DFT results

With the study of doping limits (r²SCAN, against HSE06's band edges), we obtain for CuP15 [P21/c] a p-type doping limit above the VBM of 0.29 eV, an n-type pinning energy below the CBM of 0.56 eV and a min(n-type doping limit below CBM, p-type doping limit above VBM) of 0.29 eV. With the study of doping limits (r²SCAN+rVV10, against HSE06's band edges), we obtain for In2Te5 [I4/m] a p-type doping limit above the VBM of 0.36 eV and an n-type pinning energy below the CBM of 0.31 eV. Calculations on Zr2GeSeS4 [Pnma] with the study of doping limits (r²SCAN+rVV10, against HSE06's band edges) yield a p-type doping limit above the VBM of -0.41 eV and an n-type pinning energy below the CBM of -0.01 eV. With the study of doping limits (r²SCAN+rVV10, against HSE06's band edges), we obtain for NaInTe2 [I4/mcm] a p-type doping limit above the VBM of -0.11 eV and an n-type pinning energy below the CBM of 0.16 eV. With the study of doping limits (r²SCAN+rVV10, against HSE06's band edges), we obtain for LiMg2GaTe4 [Pmn21] a p-type doping limit above the VBM of 0.78 eV, an n-type pinning energy below the CBM of 0.92 eV and a min(n-type doping limit below CBM, p-type doping limit above VBM) of 0.78 eV. Calculations on Cs2As3 [No. 70] with the study of doping limits (r²SCAN, against HSE06's band edges) yield a p-type doping limit above the VBM of -0.27 eV and an n-type pinning energy below the CBM of -0.44 eV. With the study of doping limits (r²SCAN, against HSE06's band edges), we obtain for CsNaSiAs2 [Fddd] a p-type doping limit above the VBM of -0.12 eV and an n-type pinning energy below the CBM of 0.47 eV. With the study of doping limits (r²SCAN+rVV10, against HSE06's band edges), we obtain for BeSi4Te [No. 156] a p-type doping limit above the VBM of -0.45 eV and an n-type pinning energy below the CBM of -0.08 eV. With the study of doping limits (r²SCAN, against HSE06's band edges), we obtain for Mg31SnO32 [No. 221] a p-type doping limit above the VBM of -0.44 eV and an n-type pinning energy below the CBM of 4.34 eV. With the study of doping limits (r²SCAN, against HSE06's band edges), we obtain for CuGeSiP3 [Cc] a p-type doping limit above the VBM of -0.51 eV and an n-type pinning energy below the CBM of -0.29 eV. Calculations on K4BeAs2 [No. 166] with the study of doping limits (r²SCAN+rVV10, against HSE06's band edges) yield a p-type doping limit above the VBM of 0.75 eV and an n-type pinning energy below the CBM of -0.83 eV. With the study of doping limits (r²SCAN+rVV10, against HSE06's band edges), we obtain for Ga3Te2S [No. 12] a p-type doping limit above the VBM of -1.00 eV. Calculations on Na3SeS2 [No. 150] with the study of doping limits (r²SCAN+rVV10, against HSE06's band edges) yield a p-type doping limit above the VBM of -0.55 eV and an n-type pinning energy below the CBM of -0.07 eV. Calculations on LiAl2SbTe2 [No. 119] with the study of doping limits (r²SCAN+rVV10, against HSE06's band edges) yield a p-type doping limit above the VBM of 0.45 eV, an n-type pinning energy below the CBM of 0.21 eV and a min(n-type doping limit below CBM, p-type doping limit above VBM) of 0.21 eV. Calculations on Zn4PS2Cl [No. 121] with the study of doping limits (r²SCAN, against HSE06's band edges) yield a p-type doping limit above the VBM of 1.13 eV and a min(n-type doping limit below CBM, p-type doping limit above VBM) of 1.13 eV. With the study of doping limits (r²SCAN, against HSE06's band edges), we obtain for LiBeAlSi3As6 [P21] a p-type doping limit above the VBM of 0.74 eV, an n-type pinning energy below the CBM of 0.55 eV and a min(n-type doping limit below CBM, p-type doping limit above VBM) of 0.55 eV. Calculations on GeSi9 [No. 82] with the study of doping limits (r²SCAN, against HSE06's band edges) yield a p-type doping limit above the VBM of -1.41 eV and an n-type pinning energy below the CBM of -1.21 eV. Calculations on InGaAs2 [Pmn21] with the study of doping limits (r²SCAN+rVV10, against HSE06's band edges) yield a p-type doping limit above the VBM of -0.73 eV and an n-type pinning energy below the CBM of -0.73 eV. With the study of doping limits (r²SCAN+rVV10, against HSE06's band edges), we obtain for AuGaS2 [No. 72] a p-type doping limit above the VBM of -1.23 eV and an n-type pinning energy below the CBM of 0.62 eV. Calculations on Si4P2S5 [No. 132] with the study of doping limits (r²SCAN, against HSE06's band edges) yield a p-type doping limit above the VBM of 1.02 eV. With the study of doping limits (r²SCAN, against HSE06's band edges), we obtain for Ca7TiN6 [Ibam] a p-type doping limit above the VBM of 0.70 eV. Calculations on 2H-CuAlO2 [P63/mmc] with the study of doping limits (r²SCAN, against HSE06's band edges) yield a p-type doping limit above the VBM of -1.49 eV and an n-type pinning energy below the CBM of 1.28 eV. Calculations on Cs3In(O2)3 [No. 155] with the study of doping limits (r²SCAN, against HSE06's band edges) yield a p-type doping limit above the VBM of 2.93 eV. Calculations on BaSrCdTe3 [No. 62] with the study of doping limits (r²SCAN+rVV10, against HSE06's band edges) yield a p-type doping limit above the VBM of -0.23 eV and an n-type pinning energy below the CBM of 0.58 eV.